CaCd2ZnTe4 (space group R3m)
functional: HISS
remark: doubtful: the cell is unstable against strain in DFT
elastic constant C44: 1.48 GPa
Poisson's ratio (Hill average): 0.418

BiSbAlS4Br (space group Cm), -0.8% biaxial strain in the (001) plane
functional: r²SCAN+D3(BJ)-ATM
calculated smallest direct gap: 1.971 eV

CaYCo2Ge2 (space group P-3m1)
functional: HSEsol
density of states within about 0.2 eV of the Fermi level: 0.648 states/eV per atom
shear modulus (Hill average): 41.88 GPa
Young's modulus (Hill average): 109.1 GPa
elastic constant C11: 177.3 GPa
elastic constant C12: 82.25 GPa
elastic constant C13: 68.79 GPa

AgLaPt (space group P4/nmm), on the lattice of MgLaPt
functional: MS-PBEl
density of states within about 0.2 eV of the Fermi level: 0.459 states/eV per atom

Au4Cu2HfZn4Zr (space group C2/m, monoclinic)
functional: r²SCAN+SOC
formation energy: -0.33 eV per atom

RuPt (space group I41/amd)
functional: HSE12s+SOC
calculated band gap: 0.00 eV

CdSe4TeZn4 (space group R3m, rhombohedral), (11-20) plane strained biaxially by +1.6%, remaining dimensions unchanged
functional: GGA-PBEsol
remark: without LO-TO splitting
highest zone-center phonon: 220 cm⁻¹

RbSnScF6 (space group P1)
functional: GGA-PBEsol
bulk modulus: 14 GPa